Simulation summary

## cubic Mg₄SnSiO₈ (F4̄3m, #216)
r²SCAN+D3(BJ) results
remark: doubtful: it includes the strain energy of another functional's geometry
mixing enthalpy with respect to Fd3̄m Mg₂SiO₄ and Fd3̄m Mg₂SnO₄: 29.87 meV per atom